Calculated properties

We ran RPBE on r2SCAN geometries on Fe dissolved in Ta2N (#162) (rich limits set by the pure elements or spontaneous vacancies, ignoring other compounds) (remark: the same calculation in r2SCAN missed its lab check) and found that its equilibrium activation energy of diffusion by Ta vacancies, from its most stable site (Ta-rich) is 4.97 eV and its equilibrium activation energy of diffusion by Ta vacancies, from its most stable site (N-rich) is 3.80 eV.